Computed values

Task: estimate the PBEsol result for Si: silicon with 3 Si removed, in charge state −2, structure 5c94c4.
Answer: energy from the start -1.39 eV